DFT results

* SnO [Pmn21], -1.2% biaxial strain in the (010) plane: DFT (LDA) energy relative to the unstrained cell 1.449 meV/atom, mean in-plane stress, positive in tension -1.117 GPa